DFT results

Q: What does r2SCAN meta-GGA give for Mg<sub>2</sub>ZnIn (Pmmm, No. 47)?
A: The D(E<sub>F</sub>) is 0.34 per eV per atom.